DFT results

At the HSE06 at r2SCAN's lattice level, interstitial C in beta-Si3N4 (P63/m) (charge 0, Cs symmetry) shows a d(C–N) at the defect of 1.395 angstrom.
According to r2SCAN+rVV10, a C atom (in C4H12N, which has no bond to the surface; bonded to N and 3 C) of reacted tBuNH2 (turned into C4H12N (with H from the slab, with no bond to the surface)) on OH-terminated amorphous SiO2 (4.1 OH nm⁻²) (adsorbed at an areal density of 0.69/nm²) (remark: one small patch, and a learned potential made the glass; the surface is metastable, as it has a lower form; other products may be lower) has a bonded C–N distance of 1.52 angstrom, a bond length d(C-C) of 1.52 angstrom and a vertical distance above the highest heavy atom of the adsorbate-free surface of -0.3 angstrom.